single Cd atom on freestanding GaSe monolayer with one Se vacancy in the top Se layer, adsorption site on approach from below by r2SCAN+rVV10 (remark: this method missed its lab check) -> z − z_mid, with z_mid the mid-plane of the sheet -5.45 Å
one Sr atom on substrate-free monolayer 1H-MoSe2 with an isolated O_Se point defect in the top Se sublayer, adsorption site on approach from below by r2SCAN+rVV10 (remark: this method missed its lab check) -> z − z_mid, with z_mid the mid-plane of the sheet -3.96 Å
single Y atom on free-standing ML h-BN with an N-rich 5-7 tilt grain boundary (N-N bonds, misorientation 21.8°), at its adsorption site for approach from above by r2SCAN+rVV10 (remark: this method missed its lab check) -> z − z_mid, with z_mid the mid-plane of the sheet 2.17 Å
one Ga atom on free-standing monolayer h-BN with a 21.8° tilt boundary of pentagons and heptagons, with N-N bonds, at the transition state for passing through by r2SCAN+rVV10 -> z − z_mid, with z_mid the mid-plane of the sheet -0.85 Å, Bader charge of Ga 1.20 e, Hirshfeld atomic spin moment, Ga 0.09 μ_B, N↑ − N↓ 1 μ_B, r_min(Ga–N) 1.82 Å, r_min(Ga–B) 2.03 Å
one Ca adatom on free-standing monolayer 1T-PtSe2 with one Pt vacancy, adsorption site on approach from below by r2SCAN+rVV10 (remark: this method missed its lab check; the atom pulls one of the sheet's from its place) -> z − z_mid, with z_mid the mid-plane of the sheet -0.95 Å
single Sr atom on Te-deficient freestanding monolayer 1H-MoTe2, one Te atom removed from the top surface, at its adsorption site for approach from above by r2SCAN+rVV10 (remark: this method missed its lab check) -> z − z_mid, with z_mid the mid-plane of the sheet 2.68 Å
Cd adatom on a free-standing 1T-HfSe2 monolayer containing a single top-layer Se vacancy, at the energy maximum along the penetration reaction coordinate by r2SCAN+rVV10 -> z − z_mid, with z_mid the mid-plane of the sheet -1.62 Å, Bader charge of Cd 0.05 e, r_min(Cd–Se) 2.51 Å, r_min(Cd–Hf) 2.86 Å, deformation energy of the sheet 2.28 eV
one S atom on free-standing monolayer 1H-MoS2 with O in place of one S of the upper face, where it lands from below by r2SCAN+rVV10 -> guest height above the sheet's central plane -3.56 Å, Bader charge on S -0.09 e, S magnetic moment integrated in the PAW sphere 0.00 μ_B, shortest distance from the guest S to the sheet's S 1.91 Å, maximum displacement magnitude u_max among sheet atoms 0.05 Å, total m_spin 0.00 μ_B
1H-WS2 monolayer, free-standing, with two side-by-side S vacancies in the upper S plane and one Re atom, adsorption site on approach from below by r2SCAN+rVV10 (remark: this method missed its lab check) -> z − z_mid, with z_mid the mid-plane of the sheet -1.45 Å
single neon atom on a suspended single-layer 1H-MoSe2 membrane with one selenium atom missing from its upper side, physisorbed above the sheet, at its energy minimum by r2SCAN+rVV10 -> guest height above the sheet's central plane 3.76 Å, in-plane offset d∥ relative to the defect center 0.03 Å, Bader charge on Ne -0.02 e, shortest guest–sheet Ne–Se distance 3.75 Å, maximum displacement magnitude u_max among sheet atoms 0.00 Å, total m_spin 0.00 μ_B
Cd adatom on free-standing 1L 1H-MoSe2 with a V_Mo + 3V_Se defect complex of adjacent sites, cut from the upper face, at its adsorption site for approach from above by r2SCAN+rVV10 (remark: this method missed its lab check) -> z − z_mid, with z_mid the mid-plane of the sheet 0.82 Å